r2SCAN predicts that TiRhPtAl in I-4m2 has an interband contribution to ε_2 at 0.5 eV of 35, an interband contribution to ε_2 at 0.75 eV of 29, an interband contribution to ε_2 at 1 eV of 28, an interband contribution to ε_2 at 1.25 eV of 24, an interband contribution to ε_2 at 1.5 eV of 20 and an interband contribution to ε_2 at 2 eV of 27. r2SCAN predicts that Sc2Ni3Si2 in Pbam, No. 55 has an interband contribution to ε_2 at 3 eV of 15 and an interband contribution to ε_2 at 5 eV of 9.1. r2SCAN predicts that LaNi4Ga8 in I4/mmm, No. 139 has an interband contribution to ε_2 at 0.5 eV of 64, an interband contribution to ε_2 at 0.75 eV of 45, an interband contribution to ε_2 at 1 eV of 36, an interband contribution to ε_2 at 1.25 eV of 27, an interband contribution to ε_2 at 1.5 eV of 24 and an interband contribution to ε_2 at 2 eV of 21. r2SCAN gives NbWMn4 in F-43m an interband contribution to ε_2 at 3 eV of 22 and an interband contribution to ε_2 at 5 eV of 12. r2SCAN predicts that Mg3Zr in P4/nmm has an interband contribution to ε_2 at 3 eV of 6.5 and an interband contribution to ε_2 at 5 eV of 2.2. r2SCAN predicts that Ti3NbC2As2 in P3m1, No. 156 has an interband contribution to ε_2 at 3 eV of 15 and an interband contribution to ε_2 at 5 eV of 11. r2SCAN gives Ba2AgGa4Al3 in P-4m2, No. 115 an interband contribution to ε_2 at 0.5 eV of 53, an interband contribution to ε_2 at 0.75 eV of 35, an interband contribution to ε_2 at 1 eV of 28, an interband contribution to ε_2 at 1.25 eV of 19, an interband contribution to ε_2 at 1.5 eV of 21 and an interband contribution to ε_2 at 2 eV of 22. r2SCAN gives La8PtCu2 in C2/m an interband contribution to ε_2 at 0.5 eV of 88, an interband contribution to ε_2 at 0.75 eV of 62, an interband contribution to ε_2 at 1 eV of 49, an interband contribution to ε_2 at 1.25 eV of 42, an interband contribution to ε_2 at 1.5 eV of 35 and an interband contribution to ε_2 at 2 eV of 22. r2SCAN predicts that TmZn2 in Imma has an interband contribution to ε_2 at 3 eV of 8.1 and an interband contribution to ε_2 at 5 eV of 9.0. r2SCAN predicts that Hf2FeSi2 in P4/mbm has an interband contribution to ε_2 at 0.5 eV of 47, an interband contribution to ε_2 at 0.75 eV of 34, an interband contribution to ε_2 at 1 eV of 25, an interband contribution to ε_2 at 1.25 eV of 24, an interband contribution to ε_2 at 1.5 eV of 21 and an interband contribution to ε_2 at 2 eV of 19. r2SCAN gives La3Ga2Si2 in C2/m an interband contribution to ε_2 at 3 eV of 16 and an interband contribution to ε_2 at 5 eV of 9.4. r2SCAN gives Cu2Ag7 in I4/mmm, No. 139 an interband contribution to ε_2 at 0.5 eV of 17, an interband contribution to ε_2 at 0.75 eV of 8.2, an interband contribution to ε_2 at 1 eV of 4.2, an interband contribution to ε_2 at 1.25 eV of 1.7, an interband contribution to ε_2 at 1.5 eV of 1.1 and an interband contribution to ε_2 at 2 eV of 1.5. r2SCAN gives La2ScIr4Si3 in P-4m2, No. 115 an interband contribution to ε_2 at 3 eV of 15 and an interband contribution to ε_2 at 5 eV of 11. r2SCAN predicts that Sr2RhPtZn in Imm2, No. 44 has an interband contribution to ε_2 at 3 eV of 9.2 and an interband contribution to ε_2 at 5 eV of 4.4. r2SCAN gives YMg2Pd4Sn in R-3m, No. 166 an interband contribution to ε_2 at 3 eV of 11 and an interband contribution to ε_2 at 5 eV of 6.0. r2SCAN predicts that pyrochlore gadolinium iridate has an interband contribution to ε_2 at 3 eV of 0.77 and an interband contribution to ε_2 at 5 eV of 2.3.